Simulation summary

HSE06 run on ordered Mg0.25Zn0.75Se in P-43m, point defect O_i, ordered phase of the alloy (remark: a lower state may be missing; this method missed its lab check) finished: highest stable charge q = 1 e, lower limit of the stable charge states = -2 e
dielectric-dependent range-separated hybrid r2SCAN run on Ca on W's site in free-standing monolayer 2H-WS2 (remark: a further charge may be stable) finished: highest accessible stable charge state q = 1 e, lower limit of the stable charge-state range = -2 e